compound  symmetry  case  method  result
CrO5P  #85  -  r2SCAN+U+rVV10  shear modulus 47 GPa; Young's modulus 110 GPa
F6NbV  #148  -  r2SCAN+rVV10  V/N 13.3 Å³ per atom
wolframite-type gallium orthotantalate  -  -  the RPA on the volume (on r2SCAN's orbitals)  volume in the random-phase approximation 10.59 Å³ per atom
o-B12C2Mg  -  -  HSE  theoretical energy gap 2.94 eV
FeMnSi2  #4  (102) surface  r²SCAN  surface energy 1.91 J/m2
CaP2Sr  #189  temperature: 1200  PET-MAD  difference between the highest and lowest coefficients of linear thermal expansion along the lattice axes over 300–1200 K, from molecular dynamics with a universal machine-learning interatomic potential 4.8 ppm/K
Ga4O7Sn  #31  -  G0W0@HSE06  minimum direct G0W0 band gap (HSE06 starting point) 5.70 eV; minimum direct gap minus fundamental gap (G0W0 on HSE06) 0.39 eV
Cu2MgSnTe4  I-4  -  HSE  theoretical Eg (direct) 0.80 eV
NbPtGe  Pnma  (210) surface  r²SCAN  surface energy 1.46 J/m2
paraelectric hexagonal YMO  -  -  r²SCAN  shear modulus 78 GPa; Young's modulus 203 GPa
BaSn3O4  P-62c  -  HSE  net spin moment 0.00 μB/atom
F6HfMg  #225  -  r²SCAN  shear modulus 41 GPa; Young's modulus 105 GPa
A15 trivanadium silicide  #223  (210) surface  r²SCAN  surface energy 2.55 J/m2
mawbyite (As2Fe2H2O10Pb)  -  -  the RPA on the spins' coupling (on r2SCAN+U's orbitals)  RPA energy gain of ferromagnetic over antiparallel alignment -28 meV per magnetic atom
CsTe4  #14  -  r2SCAN+rVV10  bulk modulus K 18 GPa
AsCaGa  #62  -  r²SCAN  theoretical energy gap 0.00 eV